{"formula": "Cu/Ga2AsP(001) interface", "xc": "DFT-r2SCAN", "interface energy [J/m²]": 1.25}
{"formula": "VZn3 on F-terminated diamond(001)", "xc": "DFT-r2SCAN", "interface energy [J/m²]": -2.67}
{"formula": "HfSi2/diamond(001) interface", "xc": "DFT-r2SCAN", "interface energy [J/m²]": 3.21}
{"formula": "Sc2Pt/6H-SiC(0001) interface", "xc": "DFT-r2SCAN", "interface energy [J/m²]": 1.25}
{"formula": "YGe on SiGe(001)", "xc": "DFT-r2SCAN", "interface energy [J/m²]": 0.81}
{"formula": "PtIn2 on GaAs(110)", "xc": "DFT-r2SCAN", "interface energy [J/m²]": 0.93}
{"formula": "BaSi6/AlGaN2(0001) interface", "xc": "DFT-r2SCAN", "interface energy [J/m²]": 0.76}
{"formula": "Cr3Ge/3C-SiC(001) interface", "xc": "DFT-r2SCAN", "interface energy [J/m²]": 2.49}
{"formula": "ScAl3/ZnO(0001) interface", "xc": "DFT-r2SCAN", "interface energy [J/m²]": -5.57}
{"formula": "RhSi on Si(111), with segregated Sb", "xc": "DFT-r2SCAN", "interface energy [J/m²]": 1.03}
{"formula": "V2AlC/Ge(001) interface", "xc": "DFT-r2SCAN", "interface energy [J/m²]": 0.85}
{"formula": "ErSb/ZnSe(001) interface", "xc": "DFT-r2SCAN", "interface energy [J/m²]": -0.16}